Simulation summary

According to r2SCAN, wurtzite Zn<sub>0.67</sub>Mg<sub>0.33</sub>O doped with 8.33% Ca on the cation sites (0 GPa, Zn<sub>28</sub>Mg<sub>16</sub>Ca<sub>4</sub>O<sub>48</sub> quasirandom supercell, single configuration, one polar domain) (remark: not checked against measurements) has an elastic constant C11 of 192 GPa, an elastic constant C12 of 115 GPa, an elastic constant C13 of 102 GPa, an elastic constant C33 of 165 GPa and an elastic constant C44 of 43 GPa.
According to r2SCAN, w-Al<sub>0.67</sub>Sc<sub>0.33</sub>N with Be at 12.5% of the metal sites and charge-balancing vacancies at 4.17% of the N sites (0 GPa, Al<sub>26</sub>Sc<sub>16</sub>Be<sub>6</sub>N<sub>46</sub> quasirandom supercell, single configuration, one polar domain) (remark: not checked against measurements) has an elastic constant C11 of 271 GPa, an elastic constant C12 of 137 GPa, an elastic constant C13 of 118 GPa, an elastic constant C33 of 178 GPa and an elastic constant C44 of 96 GPa.
According to r2SCAN+rVV10, polar orthorhombic HfO<sub>2</sub> (space group 29) with a cation-site Ti fraction of 6.25% ((111) thin film under +1% epitaxial strain, equal biaxial, one Hf<sub>30</sub>Ti<sub>2</sub>O<sub>64</sub> SQS supercell, single-domain, Cartesian 1 along the longest lattice vector of the polar cell, 3 along +P with fluorite as the zero of polarization) (remark: not checked against measurements) has an elastic constant C11 of 308 GPa, an elastic constant C22 of 390 GPa, an elastic constant C33 of 387 GPa, an elastic constant C23 of 113 GPa, an elastic constant C13 of 73 GPa and an elastic constant C12 of 104 GPa.
According to r2SCAN, aluminum-doped HfO<sub>2</sub> in the polar Pca2_1 phase, Al on 6.25% of cation sites with compensating V_O on 1.56% of O sites ((111) thin film under -2% epitaxial strain, equal biaxial, one Hf<sub>30</sub>Al<sub>2</sub>O<sub>63</sub> SQS supercell, single-domain, Cartesian 1 along the longest lattice vector of the polar cell, 3 along +P with fluorite as the zero of polarization) (remark: not checked against measurements; the polar phase is strongly distorted) has an elastic constant C11 of 333 GPa, an elastic constant C22 of 420 GPa, an elastic constant C33 of 428 GPa, an elastic constant C23 of 144 GPa, an elastic constant C13 of 116 GPa and an elastic constant C12 of 137 GPa.